fluorine-terminated m-HfO$_2$($\bar{1}$11) with a F surface density of 18.3 nm⁻², reaction Hf* + 4 F* + 2 Si(CH3)3(OCH3)(g) → Hf vacancy + HfF2(OCH3)2(g) + 2 SiF(CH3)3(g) at a top Hf atom (originally bonded to 6 F; already out on the surface, 6.3 Å from its lattice site), in a rebuilt form of the surface, 1.31 nm² cell by r2SCAN+rVV10 (remark: this method missed its lab check on which materials etch; the surface has many rebuilt forms, and lower ones may exist; the surface is metastable, as it has a lower form) => overall reaction energy per atom removed 2.31 eV
N on O's site near the interface of amorphous Al2O3 on amorphous InGaZn4O7, 2.3 Å into the amorphous Al2O3 from interface 1, at a site bonded to 4 Al by HSE (remark: one site in one model; its depth differs with its charge; this method missed its lab check) => isotropic N-14 hyperfine coupling of the atom with the most spin (charge state +2) 23.6 MHz
wurtzite GaN (P63mc), Sn on Ga's site next to interstitial H, net spin 1 μB at charge +1 and 0 μB at charge 0, in a metastable form at charge +1 by r²SCAN (remark: one charge is never the lowest (negative U); such values missed their lab check) => relaxation energy (charge +1, from the geometry of charge 0) 0.65 eV, Huang Rhys factor (charge +1, from the geometry of charge 0) 16, effective phonon energy (charge +1, along the +1/0 configuration coordinate) 35 meV, relaxation energy (charge 0, from the geometry of charge +1) 0.96 eV, Huang Rhys factor (charge 0, from the geometry of charge +1) 19, effective phonon energy (charge 0, along the +1/0 configuration coordinate) 47 meV
gallium aluminum phosphide (GaAl$_3$P$_4$) (P$\bar{4}$3m), Fe at an interstitial site (Fe$_\text{i}$), an ordered alloy by r2SCAN with HSE06 band edges (remark: a lower state may be missing; less sure for a partly filled d or f shell) => transition level above valence band (+2/+1) 0.54 eV, transition level below conduction band (+2/+1) 1.76 eV, transition level above valence band (+1/0) 1.59 eV, transition level below conduction band (+1/0) 0.72 eV
reaction Ni(dmap)2* → Ni(CH3N(CH3)CH2C(CH3)O)(dmap)* + H* on Al/Ni-terminated NiAl(110) precovered with 11.0 H per nm², 1.64 nm² cell, dmap: 1-dimethylamino-2-propoxide by harmonic transition-state theory on r2SCAN+rVV10//rev-vdW-DF2 (remark: the same calculation in rev-vdW-DF2 missed its lab check on clean surfaces' barriers; the saddle has no imaginary mode on a rigid slab; may be too fast, as any rise to the separated fragments isn't counted) => log10 of the forward rate constant in s⁻¹ (200 °C) -6.9, log10 of the forward rate constant in s⁻¹ (300 °C) -3.6, log10 of the forward rate constant in s⁻¹ (400 °C) -1.3
gallium(III) arsenide (F$\bar{4}$3m), substitutional Au on the Ga site at the As core of the vacancy Frank partial, Burgers vector 1/3⟨111⟩, line along ⟨110⟩, fault plane (111), lowest core structure found, one defect per 16.0 Å of line by HSE06 on r2SCAN geometries (remark: not checked against measurements) => most stable charge state (at the core, Fermi level at mid-gap) 0.00 e, most stable charge state (in the bulk, Fermi level at mid-gap) -1 e, transition level above the bulk valence band (0/-2, at the core) 1.14 eV, transition level above the bulk valence band (+1/0, in the bulk) 0.02 eV, transition level above the bulk valence band (0/-1, in the bulk) 0.36 eV, transition level above the bulk valence band (-1/-2, in the bulk) 0.70 eV
vanadium disilicide (P6$_2$22), nitrogen trapped by the silicon vacancy, N next to 1 Si and 3 V by RPBE on rescaled r2SCAN geometries (remark: not checked against measurements) => binding energy of interstitial N to the vacancy (positive if they attract, without zero-point energy) 1.36 eV, binding energy of interstitial N to the vacancy (positive if they attract, with zero-point energy from r2SCAN) 1.39 eV
a-In-Ga-O (cation ratio In:Ga = 1:1), O atom (bonded to 4 Ga; 2.57 Å from the defect) at an O vacancy with one H 3.7 Å away (charge -1; as H on metal; the missing O was bonded to 1 In and 2 Ga; the metals nearest to the vacant site are In at 1.5 Å, In at 2.0 Å, In at 2.4 Å, In at 3.3 Å and Ga at 3.3 Å) by LAK on r2SCAN geometries (remark: such values missed their lab check; a learned potential made the glass; it may ionize in a larger cell; metals trap two of the electrons, and in HSE06 such forms are almost never as stable as charge +1) => quadrupole coupling C_Q of ¹⁷O 3.00 MHz
AlN(10$\bar{1}$0) with coadsorbed OH (one on each surface Al) and H (one on each surface N), etch step *Al + *NH + HCl(g) + H2O(g) → *Al-Cl + *NH-H + H2O(g) (HCl splitting its H-Cl bond over Al and NH, with H2O as the proton's relay), 0.93 nm² cell by r2SCAN+rVV10 (remark: the saddle covers only a later part of the step; the surface is metastable, as it has a lower form) => Al-Cl distance at the transition state (a bond that the reaction forms) 2.41 Å, O-H distance at the transition state (a bond that the reaction forms) 0.97 Å, N-H distance at the transition state (a bond that the reaction forms) 1.04 Å, Cl-H distance at the transition state (a bond that the reaction breaks) 2.44 Å, O-H distance at the transition state (a bond that the reaction breaks) 2.04 Å
hydroxylated bixbyite Y$_2$O$_3$(111) slab carrying 3.1 bridge-bonded OH per nm², band of the skeletal bend at Y bonded to six O (mixed with the skeletal bend at Si bonded to three C and O; one mode per cell) at the reacting site after the step O-H* + SiMe3(NMe2) → O-SiMe3* + HNMe2, 1.9 nm² cell by r2SCAN+rVV10 (remark: such values missed their lab check in r2SCAN+rVV10; the product may have lower forms; less sure, as it couples to atoms that were held) => harmonic wavenumber 321 cm-1, harmonic wavenumber with D in place of H 291 cm-1
SiH$_3$(NiPr$_2$) on an initially clean (110) surface of In$_{0.5}$Ga$_{0.5}$As, coverage 0.69 per nm², intact by r2SCAN+rVV10 (remark: the alloy is an ordered stand-in) => deformation energy of the surface 0.04 eV, deformation energy of the adsorbate 0.06 eV, interaction energy of the deformed adsorbate and surface -0.92 eV, nonlocal dispersion term of the adsorption energy -0.39 eV
2H-tungsten disulphide, complex formed by a S vacancy defect and a N substitutional on S (v$_\text{S}$–N$_\text{S}$), 2H polytype, at the measured lattice, charge +1, C3v symmetry, local vibrational mode: the 2nd highest of 2 by r²SCAN => share of the mode's kinetic energy (on the defect's N) 0.75, share of the mode's kinetic energy (on a W 1.94 Å from the defect's N, the highest in share of 3 such) 0.05, share of the mode's kinetic energy (on a W 1.94 Å from the defect's N, the 2nd highest in share of 3 such) 0.05, share of the mode's kinetic energy (on a W 1.94 Å from the defect's N, the 3rd highest in share of 3 such) 0.05, angle of the motion from the c axis (for the defect's N) 0 degrees
amorphous SnO$_2$ network, reaction Sn-O + CH3OH → Sn-OCH3 + H-O of one molecule with one Sn-O bond, at one 1.93 Å bond picked for a low transition state, with the attacked Sn bonded to 5 O, and the leaving O to 2 Sn at an angle of 141° to the bond by PBE0-D3(BJ) on r2SCAN+rVV10 geometries (remark: a learned potential made the glass) => theoretical gap of the cell at Γ (before the molecule comes) 3.08 eV, theoretical gap of the cell at Γ (with the molecule beside it, before it reacts) 3.27 eV
wet-chemical scission of the organosilicate low-k model compound Si(OH)$_2$F–CH$_3$ at its Si–C bond by F⁻ plus NH$_4$⁺ in aqueous medium, 3 further explicit waters, etchant at 1 mol/L, its parts already together, associative path by B3LYP-D4/C-PCM (remark: this method missed its lab check) => Gibbs energy rise at 25 °C (between the two points that set ωB97M-V's barrier) 190.8 kJ/mol
sapphire (aluminum oxide), Li substitutional on Al (Li$_\text{Al}$), net spin 1 μB at charge -1 and 0 μB at charge -2 by r²SCAN (remark: less sure for a partly filled level; from an extrapolated curve; such barriers missed their lab check, and real ones can be far lower) => classical capture barrier from the configuration-coordinate curves (hole capture at charge -2) 0.04 eV, Marcus capture barrier (hole capture at charge -2) 0.03 eV
the reaction Al(Me-amd)(CH3)2* → Al(Me-amd)(CH3)* + CH3* on Al/Cu-terminated η2-CuAl(001) (axes b < c < a), Me-amd: N,N'-dimethylacetamidinate by harmonic transition-state theory on rev-vdW-DF2 (remark: this method missed its lab check on barriers) => log10 of the forward rate constant in s⁻¹ (200 °C) 9.1, log10 of the forward rate constant in s⁻¹ (300 °C) 9.9, log10 of the forward rate constant in s⁻¹ (400 °C) 10.5, log10 of the backward rate constant in s⁻¹ (300 °C, per site at unit coverages) 2.6, log10 of the reaction probability per collision from the gas (300 °C) 0.0